Computed values

Mo2IrNi (space group I4/mmm)
functional: HSE06
remark: doubtful: it includes the strain energy of another functional's geometry
heat of formation: -0.07 eV per atom

Na2ThCl6 (space group P-31m)
functional: r2SCAN+D3(BJ)
heat of formation: -2.36 eV per atom